{"compound": "AlGa4P2As3", "space_group": "R3m", "system": "-2.25% (0001) biaxial strain, out-of-plane dimension fixed", "method": "PET-OMat-S+D3(BJ) (machine-learned potential)", "total energy per atom referenced to zero strain [meV per atom]": 13.18, "half-trace of the in-plane stress tensor (compression negative) [GPa]": -4.532}
{"compound": "Nb3VC2", "space_group": "P3m1", "system": "+1.5% shear strain between [1-100] and [11-20]", "method": "r2SCAN+D3(BJ)", "total energy per atom referenced to zero strain [meV per atom]": 1.213, "tangential stress [GPa]": 2.159}
{"compound": "In2Ni3Cu3Sb2", "space_group": "Pmm2", "system": "-2.4% (001) biaxial strain", "method": "PET-MAD-S 1.6 (machine-learned potential)", "total energy per atom referenced to zero strain [meV per atom]": 10.25, "half-trace of the in-plane stress tensor (compression negative) [GPa]": -4.276}
{"compound": "SiO2", "space_group": "P1", "system": "-3.6% (001) biaxial strain", "method": "PET-MAD-S 1.6 (machine-learned potential)", "total energy per atom referenced to zero strain [meV per atom]": 10.39, "half-trace of the in-plane stress tensor (compression negative) [GPa]": -2.497}